hydroxylated m-ZrO2(-111) with 4.5 bridging OH/nm², reaction O-H* + Ru(tmm)(CO)3 → O-Ru(CO)3(tmm·H)* (Ru(tmm)(CO)3 = tricarbonyl(trimethylenemethane)ruthenium) at a full inhibitor layer of butanethiol (bound by BuSH + OH* → C4H9S* + H2O; 3.0 per nm²), 10 Pa gas pressure, 1.33 nm² cell | transition-state theory on r²SCAN+rVV10 (remark: not checked against measurements; with estimated vibrations) | log10 A (s⁻¹), reaction from the adsorbed state, 250 °C 13.2 | log k (base 10, k in s⁻¹) for the surface reaction from the adsorbed state at 250 °C 0.0
elementary step Al(CH3)2BrCl* → Al(CH3)2Cl* + Br* at the Al/Sc-terminated (111) surface of Al3Sc | rev-vdW-DF2 (remark: this method puts whole depositions too far uphill) | energy of reaction with all species adsorbed separately -0.42 eV
Si–N bond-breaking step in wet etching of silicon nitride by aqueous HF (Si(OH)-NH at one corner of a Si4(NH)6 cage cluster, H at the others), microsolvated by 3 extra waters, 1 mol/L etchant, associative route | ωB97M-V/C-PCM//B3LYP-D4 (remark: this method missed its lab check) | Gibbs free energy of the reactant complex relative to the separated reactants at 25 °C 3.0 kJ mol⁻¹ | G(TS1) − G(separated reactants) for Si–F formation at 25 °C 23.0 kJ mol⁻¹ | ΔG of the adduct intermediate with respect to the separate reactants at 25 °C -27.9 kJ mol⁻¹ | Gibbs free energy of TS2 (Si–N bond cleavage) relative to the separated reactants at 25 °C -32.7 kJ mol⁻¹ | Gibbs free energy of the product complex relative to the separated reactants at 25 °C -109.3 kJ mol⁻¹
MgZn2-type ScOs2, single-crystalline, (11-20) top surface, in-plane current with I ⟂ [0001], specularity parameter p = 0 at all surfaces | r²SCAN + a Boltzmann size-effect model (remark: not checked against measurements; its bulk resistivity comes from a calculation that missed its lab check; the mean free path is too short for Boltzmann transport to be reliable) | 295 K resistivity of a 5 nm-thick film 122 μΩ-cm | 295 K resistivity of a 10 nm-thick film 112 μΩ-cm | 295 K resistivity of a 20 nm-thick film 108 μΩ-cm